First-principles data

Compound	System	Method	Bader charge of Sc (average) [e]	Bader charge of Hf (average) [e]	Bader charge of Zr (average) [e]	Bader charge of O (average) [e]
polar Pca2₁ Hf0.5Zr0.5O2 containing Sc on 6.25% of cation sites together with compensating O-site vacancies on 1.56% of O sites	in-plane lattice fixed to the polar phase's (001) plane at +1% biaxial strain, most stable orientation of this phase, one Hf15Zr15Sc2O63 special quasirandom structure	r2SCAN+rVV10	2.12	2.73	2.69	-1.36